DFT results

rhombohedral CsGeBr3 (#160)
functional: r2SCAN
net spin moment: 0.00 Bohr magnetons per atom